Computed values

According to r2SCAN, Li5Ni in P-62m (remark: without LO-TO splitting) has a highest zone-center phonon of 435 cm⁻¹.
At the r²SCAN+rVV10 level, MgZr3 in I4/mmm shows a calculated band gap of 0.00 eV.
At the r2SCAN level, CsK2ScP2O8 in P-3m1 (uniaxial [11-20] strain of -2.4%) (remark: without LO-TO splitting) shows a highest zone-center phonon of 1160 cm⁻¹.
According to PBEsol, RbVF6 in R-3m has a volume of 15.9 Å³ per atom.